{"compound": "hexagonal CsRbSe2", "space_group": "P-62m, no. 189", "method": "r2SCAN+rVV10", "magnetic moment [Bohr magnetons per atom]": 0.00}